compound; space group; theory; effective mass of electrons [m_0]
Tl₂NpW₃O₁₂; R3̄m, no. 166; r²SCAN; 1.10
SrMn(PO₄)₂; P3̄, no. 147; r²SCAN+U; 23.00
C₈H₈HgN₄S₂; Fdd2, no. 43; r²SCAN+rVV10; 2.30
CsRbGeS3; C2/m; r²SCAN+rVV10; 1.40
Li₂MgPuSe₄; P2/m, no. 10; r²SCAN; 10.00
MgZn₂S₃; Imm2, no. 44; r²SCAN; 0.23
Rb₂BeCl₄; P2₁/m, no. 11; r²SCAN+rVV10; 0.43
Na₂BaSiO₄; I4̄2m, no. 121; r²SCAN; 0.45
Li₂GaBS₄; I4̄, no. 82; r²SCAN; 0.47
NaAgC₅O₅·2H₂O; Pbcm, no. 57; r²SCAN+rVV10; 3.60
AgAuF₃; Pmmn, no. 59; r²SCAN; 0.54
NaVO₂(IO₃)₂·H₂O; P2₁, no. 4; r²SCAN+rVV10; 5.00
RbEuW2O8; C2/c; r²SCAN; 15.00
Li₃GdSb₂; P3̄m1, no. 164; r²SCAN; 0.35
NdZnPO; R3̄m, no. 166; r²SCAN; 0.83
Li3Ca2USe6; C2/m; r²SCAN; 6.20